First-principles data

* Al$_{2}$O$_{3}$(0001) (α phase, clean surface), surface Al atom (bonded to 3 O, and to F of the adsorbate; 0.2 Å above the adsorbate-free surface's top heavy atom) beside reacted SiMe3F (split into C2H6FSi (on Al and O) and CH3 (on Al)), adsorbed at a surface density of 0.73 × 10¹⁴ per cm²: r²SCAN+rVV10 (remark: other products may be lower) shortest Al–O bond 1.70 angstrom, Al-O bond length (max) 1.72 angstrom, bond length between surface Al and adsorbate F 1.84 angstrom